Task: estimate the r²SCAN result for Mg3Hf2 (R-3m).
Answer: Hf–Hf nearest-neighbor distance 3.01 Å and Mg–Mg nearest-neighbor distance 3.18 Å

Task: estimate the r²SCAN result for Hf6TiSb2 (P-62m, No. 189).
Answer: bulk resistivity times mean free path along the axis where the product is largest 119 ×10⁻¹⁶ Ω m²